- Cs2NaInCl6 (Fm-3m): G₀W₀@r2SCAN offset of the lowest direct bandgap above the fundamental bandgap in one-shot GW before excitonic corrections 0.00 eV